Simulation summary

[HSE06] KBi (P21/c): calculated min. direct gap = 0.85 eV
[HSE06] Ag3F8 (P21/c): calculated min. direct gap = 1.96 eV
[HSE06] BaPdC2 (P4/nmm): calculated min. direct gap = 2.03 eV
[PBE] α-As2Te3 (C2/m): calculated min. direct gap = 0.55 eV [expt.: band gap 1.0 eV (298 K)]
[HSE06] CsLa3O4F2 (P-3m1): calculated min. direct gap = 4.78 eV, density = 5.78 g/cm^3, signed distance to the hull of all other phases (positive above) = 63 meV atom⁻¹
[r2SCANh] BiBrO2Pd (I4mm): calculated min. direct gap = 1.39 eV, density = 7.65 g/cm^3
[HSE06] Br8N3P3 (P1): calculated min. direct gap = 3.72 eV
[HSE06] CaBi2Te4 (R-3m): calculated min. direct gap = 1.41 eV
[HSE06] AsBO6Ti (C2): calculated min. direct gap = 4.63 eV, density = 3.82 g/cm^3, signed distance to the hull of all other phases (positive above) = 77 meV atom⁻¹
[HSE06] Br3Lu (R-3): calculated min. direct gap = 5.56 eV
[r2SCAN] TlSr(NO2)3 (Cm): calculated min. direct gap = 2.98 eV
[HSE06] B3LiO5 (Pna21): calculated min. direct gap = 9.83 eV, density = 3.01 g/cm^3 [expt.: B3LiO5 (orthorhombic, Pna21): density 2.475 g/cm³ (single crystal)]